DFT results

the aqueous equilibrium [HfCl2(H2O)5]²⁺ + Cl⁻ ⇌ [HfCl3(H2O)5]⁺ was studied in ωB97M-V/SMD//B3LYP-D4 with 12 explicit outer waters (remark: this method missed its lab check; the method's mean absolute error on like measurements is 1.8 log units), where its log K for binding at 25 °C equals -5.3 and its standard free energy of reaction (ΔG°_r, 25 °C) equals 30.1 kJ/mol. the formation of [Fe(C6H4O2)2(H2O)2]⁻ from [Fe(C6H4O2)(H2O)4]⁺ and C6H4O2²⁻ in aqueous solution with release of 2 H2O (ligand, in any protonation state: catecholate) was studied in r2SCAN-D4/SMD//B3LYP-D4 with 12 explicit outer waters (remark: the same calculation in ωB97M-V/SMD missed its lab check; the method's mean absolute error on like measurements is 1.9 log units; a ligand is largely a radical, so the oxidation state is only formal), where its log K for binding at 25 °C equals 17.2. Within r2SCAN-D4/SMD//B3LYP-D4 with no outer waters, the aqueous-phase complex formation equilibrium [Ga(H2O)6]³⁺ + CH3S⁻ ⇄ [Ga(CH3S)(H2O)5]²⁺ + H2O (ligand, in any protonation state: methanethiolate) (remark: the same calculation in ωB97M-V/SMD missed its lab check; the method's mean absolute error on like measurements is 8.8 log units) is found to have a log K for binding at 25 °C of 22.0. Within ωB97M-V/SMD//B3LYP-D4 with no outer waters, the formation of the neutral complex [Mg(C6H4O2)(H2O)4] from [Mg(H2O)6]²⁺ and C6H4O2²⁻ with release of 2 H2O in aqueous solution (ligand, in any protonation state: catecholate) (remark: this method missed its lab check; the method's mean absolute error on like measurements is 8.1 log units) is found to have a log K for binding at 25 °C of 20.4 and a standard free energy of reaction (ΔG°_r, 25 °C) of -116.5 kJ/mol. Within r2SCAN-D4/SMD//B3LYP-D4 with 12 explicit outer waters, the displacement of H2O from [VF4(H2O)2]⁻ by F⁻ to form [VF5(H2O)]²⁻ in water (remark: the same calculation in ωB97M-V/SMD missed its lab check; the method's mean absolute error on like measurements is 1.9 log units) is found to have a log K for binding at 25 °C of 1.6. Within ωB97M-V/SMD//B3LYP-D4 with 12 explicit outer waters, the aqueous equilibrium [SiF5(H2O)]⁻ + F⁻ ⇌ [SiF6]²⁻ + H2O (remark: this method missed its lab check; the method's mean absolute error on like measurements is 1.8 log units) is found to have a log K for binding at 25 °C of 0.6 and a standard free energy of reaction (ΔG°_r, 25 °C) of -3.7 kJ/mol. Within r2SCAN-D4/SMD//B3LYP-D4 with no outer waters, [Ga(H2O)6]³⁺(aq) + C2H2O2S²⁻(aq) ⇌ [Ga(C2H2O2S)(H2O)4]⁺(aq) + 2 H2O (ligand, in any protonation state: thioglycolate) (remark: the same calculation in ωB97M-V/SMD missed its lab check; the method's mean absolute error on like measurements is 8.8 log units) is found to have a log K for binding at 25 °C of 36.6. Within ωB97M-V/SMD//B3LYP-D4 with no outer waters, the aqueous-phase ligand substitution [Co(H2O)6]²⁺ + C6H5O3⁻ → [Co(C6H5O3)(H2O)4]⁺ + 2 H2O (ligand, in any protonation state: maltolate) (remark: this method missed its lab check; the method's mean absolute error on like measurements is 8.1 log units) is found to have a log K for binding at 25 °C of 14.5 and a standard free energy of reaction (ΔG°_r, 25 °C) of -82.6 kJ/mol.